First-principles data

According to DD-PBE0 on HSE06 geometries, the vacancy-manganese pair (VN–MnGa) in hexagonal gallium nitride (charge +1, spin 2, about Cs symmetry, nucleus: Ga with 4 N at 1.93 to 1.95 Å, 3.23 Å from the atom with the most spin, mean of 2 alike) has a CQ(⁶⁹Ga) of -4.07 MHz and a Voronoi atomic spin population ρ of 0.014 electrons.